{"compound": "a free-standing (-111) film of 6 cation layers cut from monoclinic (P21/c) Hf0.5Zr0.5O2", "system": "Hf and Zr in alternate planes, with 2 H2O taken up on each face, doped with 1 Ge for Hf per 44 Å² cell, dopants in the second cation layer at the face with the higher vacuum level before doping", "method": "LDA on r2SCAN+rVV10 geometries", "remark": "not checked against measurements", "energy to incorporate germanium from rutile-structured GeO2 while expelling monoclinic HfO2 [eV per Ge]": 0.937}